Simulation summary

r2SCAN meta-GGA gives Pd4TiMg (Cmmm) (on the lattice of MgTiAu4) a ⟨d_NN⟩ of 2.781 angstrom and a mean distance between the palladium site and the 10 closest atoms of 2.844 angstrom. N12-SX predicts that LiScHf2O6 (R3) (on the lattice of LiScPb2O6) has a calculated E_g of 6.42 eV. HSE06 hybrid DFT gives TaAsSe (P4/nmm) (remark: doubtful: it includes the strain energy of another functional's geometry) a formation energy of -0.27 eV/atom. HSE06 hybrid DFT gives Co2Ge (Pnma) (no spin) a calculated E_g of 0.00 eV. Experiment gives Co2Ge (hexagonal, P63/mmc) a band gap of 0 eV (metallic, no gap). GGA-PBEsol gives HfCa3GeO7 (I4mm) a hole effective mass m_h* harmonically averaged over directions of 1.285 mₑ. GGA-PBEsol gives PbNa2SiSe4 (I-42m) a mean long-wavelength refractive index of 2.530. r2SCAN+rVV10 gives GaNi2Mg (P4/mmm) (remark: doubtful) an E − E(Fm-3m ordering) of 16.87 meV atom⁻¹. DD-RSH-CAM gives C2H6Zn (P21/c) (at 0.5 GPa) a calculated minimum direct band gap of 7.277 eV. rVV10 predicts that NbFeF6 (Fm-3m) (at 4.5 GPa) has a net spin moment of 0.38 μ_B/atom. TASK gives RuPtCuAl6 (P4mm) a N(E) within ~0.2 eV of E_F of 0.329 states/eV per atom. MACE-MPA-0 (machine-learned potential) gives MoNbW6Ta2 (Amm2) a cell volume per atom of 16.6 Å3/atom. HSE06 hybrid DFT gives BaMgCu5P2 (P4/mmm) (on the lattice of BaMgNi5P2) (remark: doubtful) a N(E) within ~0.2 eV of E_F of 0.162 states/eV per atom. SevenNet-l3i5 (machine-learned potential) predicts that K2SF2Cl4 (I4/mmm) has a formation energy of -1.35 eV/atom. r2SCAN meta-GGA gives InCu6Pt (P-6m2) (at 5 GPa) a cell volume per atom of 12.7 Å3/atom. HSE12 predicts that CuCo3Nb2 (R-3m) has a calculated E_g of 0.00 eV. GGA-PBEsol predicts that LaAuGa2Al4 (P4/mmm) has a lowest zone-centre optic mode frequency (negative when imaginary) of 69.22 cm^-1.